r²SCAN+rVV10 gives Y6SiP2Te3 (No. 12) an interband ε_2 at 0.5 eV of 1.9, an interband ε_2 at 0.75 eV of 0.74, an interband ε_2 at 1 eV of 0.99, an interband ε_2 at 1.25 eV of 2.0, an interband ε_2 at 1.5 eV of 5.7 and an interband ε_2 at 2 eV of 7.5.
r²SCAN predicts that Hf4Ir3Zn (I4/mmm) has an interband ε_2 at 0.5 eV of 56, an interband ε_2 at 0.75 eV of 41, an interband ε_2 at 1 eV of 28, an interband ε_2 at 1.25 eV of 21, an interband ε_2 at 1.5 eV of 29 and an interband ε_2 at 2 eV of 17.